Simulation summary

With LAK on r²SCAN geometries, we obtain for an O atom (bonded to 2 In, 1 Ga and 1 Zn; 3.56 Å from the defect) at interstitial H (charge -1; as H on metal; nearest metals Ga at 1.7 Å, Ga at 1.8 Å, Ga at 2.5 Å, In at 2.8 Å and Ga at 3.2 Å) in amorphous InGaZnO4 quenched at 270 K/ps (remark: such values missed their lab check; a learned potential made the glass; usually not the lowest form at this charge; includes a lasting rearrangement of the glass) a ¹⁷O QCC (C_Q) of -3.26 MHz.